Simulation summary

compound  symmetry  theory  result
Cs2Ni5Al2O6(AsO4)2  P-1  r2SCAN+U+rVV10  density ρ 5.01 g/cm^3; signed distance to the hull of all other phases (positive above) 19 meV atom⁻¹
rhombohedral CaMgS2  R-3m, rhombohedral  r2SCAN  density ρ 2.64 g/cm^3; signed distance to the hull of all other phases (positive above) 29 meV atom⁻¹; cohesive energy (E_coh) 4.46 eV atom⁻¹
L10 NiPd  -  r2SCAN  density ρ 10.63 g/cm^3; signed distance to the hull of all other phases (positive above) 50 meV atom⁻¹; cohesive energy (E_coh) 4.34 eV atom⁻¹; DOS at EF 1.29 per eV per atom
K8Sc9Zr18O18N18  Cm  r2SCAN  density ρ 5.19 g/cm^3; signed distance to the hull of all other phases (positive above) 14 meV atom⁻¹; cohesive energy (E_coh) 6.49 eV atom⁻¹; DOS at EF 0.06 per eV per atom
orthorhombic BeZnAsI  Pna2_1, orthorhombic  r2SCAN+rVV10  density ρ 4.78 g/cm^3; signed distance to the hull of all other phases (positive above) 52 meV atom⁻¹; cohesive energy (E_coh) 2.85 eV atom⁻¹
tetragonal LiAgAl2Se4  I-4, tetragonal  r2SCAN+rVV10  density ρ 4.27 g/cm^3; signed distance to the hull of all other phases (positive above) -2 meV atom⁻¹; cohesive energy (E_coh) 3.87 eV atom⁻¹
rhombohedral ZrTaC2  R-3m, rhombohedral  PBEsol  density ρ 10.47 g/cm^3; signed distance to the hull of all other phases (positive above) -18 meV atom⁻¹; DOS at EF 0.28 per eV per atom
orthorhombic TiMnAs  Pnma, orthorhombic  r2SCAN  density ρ 6.74 g/cm^3; signed distance to the hull of all other phases (positive above) -54 meV atom⁻¹; cohesive energy (E_coh) 4.35 eV atom⁻¹; DOS at EF 0.26 per eV per atom
NbFeSb  Pnma  r2SCAN  density ρ 8.70 g/cm^3; signed distance to the hull of all other phases (positive above) 266 meV atom⁻¹; cohesive energy (E_coh) 4.54 eV atom⁻¹; DOS at EF 0.72 per eV per atom
InGaO3  Pnma  LDA  density ρ 7.54 g/cm^3; signed distance to the hull of all other phases (positive above) 46 meV atom⁻¹
monoclinic AsPSe3  P2_1/c, monoclinic  r2SCAN+D4  density ρ 4.20 g/cm^3
triclinic La6PtBr10  P-1, triclinic  r2SCAN+rVV10  density ρ 5.38 g/cm^3; signed distance to the hull of all other phases (positive above) 18 meV atom⁻¹; cohesive energy (E_coh) 4.69 eV atom⁻¹
monoclinic K6Li5TlBa5Zn6GeF36  Cm, monoclinic  r2SCAN  density ρ 4.72 g/cm^3; signed distance to the hull of all other phases (positive above) 32 meV atom⁻¹; cohesive energy (E_coh) 4.31 eV atom⁻¹
monoclinic SrB2O2S2  C2/c, monoclinic  r2SCAN  density ρ 2.57 g/cm^3; cohesive energy (E_coh) 5.52 eV atom⁻¹
HgCd2Se3  Cc  r2SCAN+rVV10  density ρ 6.41 g/cm^3; signed distance to the hull of all other phases (positive above) 12 meV atom⁻¹; cohesive energy (E_coh) 2.47 eV atom⁻¹
orthorhombic PbHfO3  Pnma, orthorhombic  PBEsol  density ρ 10.48 g/cm^3; signed distance to the hull of all other phases (positive above) 17 meV atom⁻¹